Calculated properties

According to HISS, a neutral H interstitial in Hf9TiIn2 (space group P4/mmm) (24-atom cell) has a DOS within ~0.4 eV of EF of 0.712 states/eV per atom. According to AM05, Ag6SnSb (space group Pmm2) has a DOS within ~0.4 eV of EF of 0.256 states/eV per atom.